First-principles data

gaseous TaF5(OH2)⁻, doublet, anion of: aquapentafluorotantalum | ωB97X-D3(BJ) | length of the shortest bond between central Ta and ligand F: 1.923 Å | center-to-ligand d_max(Ta–F): 2.039 Å | Ta-O internuclear distance: 2.377 Å | narrowest F–Ta–F angle: 85 deg | θ_max(F–Ta–F): 173 deg | smallest F–Ta–O bond angle: 70 deg
gaseous TaF4(NiPr2) | PBE0-D3(BJ) | shortest Ta-F distance, centre to ligand: 1.874 Å | longest Ta–F distance from central atom to ligand: 1.885 Å | d_Ta-N (central atom-ligand bond): 1.914 Å | intrinsic atomic orbital charge on the central Ta: 2.06 e | QTAIM atomic charge q(Ta) at the central atom: 3.09 e